| crystal | space group | system | theory | average volume per atom [Å3/atom] |
|---|---|---|---|---|
| W₃Ge₂Si₄ | Fmm2, orthorhombic | ε_[010] = +2.4%, uniaxial | DFT (PBEsol) | 14.2 |
| barium lead titanium oxide (BaPbTi₂O₆) | Fm3̄m, cubic | - | DFT (PBEsol) | 12.4 |